First-principles data

bilayer of GaSe-type Ga2SSe (Se-Ga-Ga-S from the bottom) on GaSe-type Ga2SSe (S-Ga-Ga-Se from the bottom) midway between AbbA BccB and AbbA CaaC stacking, atomic planes listed from the bottom, A/B/C for anions and a/b/c for cations | r2SCAN+rVV10 (remark: not checked against measurements) | energy relative to AbbA BccB stacking: 12.19 meV per unit cell | interlayer spacing between the facing atomic planes: 3.437 Å
bilayer of GaSe-type GaInS2 (S-Ga-In-S from the bottom) on GaSe-type GaInS2 (S-In-Ga-S from the bottom) midway between AbbA BccB and AbbA CaaC stacking, atomic planes listed from the bottom, A/B/C for anions and a/b/c for cations | r2SCAN+rVV10 (remark: not checked against measurements) | energy relative to AbbA BccB stacking: 17.04 meV per unit cell | interlayer spacing between the facing atomic planes: 3.253 Å
bilayer of GaSe-type GaInTe2 (Te-Ga-In-Te from the bottom) in AbbA AbbA stacking, atomic planes listed from the bottom, A/B/C for anions and a/b/c for cations | HSE06-D3(BJ) on r2SCAN+rVV10 geometries (remark: not checked against measurements; sensitive to the layer spacing, which this method didn't relax) | energy relative to AbbA BccB stacking: 164.55 meV per unit cell